Crystal & Space group & Theory & Calculated G0W0 band gap without excitonic effects [eV] \\
\hline
K₂MoO₄ & C2/m, no. 12 & G₀W₀@r2SCAN, before the exciton & 7.41 \\
larnite (Ca₂SiO₄) & - & G₀W₀@r2SCAN, before the exciton & 7.85 \\
Ge2SeS & P21/m & G₀W₀@r2SCAN, before the exciton & 1.72 \\
LaTaO₄ & Pbcm, no. 57 & G₀W₀@r2SCAN, before the exciton & 4.61 \\
HgZn₇(O₂)₈ & R3̄, no. 148 & G₀W₀@r2SCAN, before the exciton & 4.19 \\